clean (0001) surface of cobalt, W atom (in F5W; bonded to 5 F, and to Co of the surface) of the adsorbed product of the step WF6 → WF5* + F*, adsorption density 1.19 nm⁻² | r2SCAN+rVV10 (remark: the product may have lower forms) | shortest bond length W-F 1.85 Å | longest bond length W-F 2.01 Å | bond length W-Co (to the surface) 2.24 Å | height above the adsorbate-free surface's top heavy atom 2.1 Å